Simulation summary

1. Cd4SnS3Te2 (R3m, no. 160): PET-MAD-S 1.6 (machine-learned potential) (remark: doubtful: it includes the strain energy of another functional's geometry) ΔHf -0.52 eV atom⁻¹
2. Pb2SSe (I4_1/amd, no. 141): PET-OMat-S (machine-learned potential) ΔHf -0.55 eV atom⁻¹
3. Ge3SSe5 (P31m, no. 157): vdW-DF2 ΔHf -0.04 eV atom⁻¹
4. In2SnN (P63/mmc): LDA (remark: doubtful: it includes the strain energy of another functional's geometry) ΔHf 0.12 eV atom⁻¹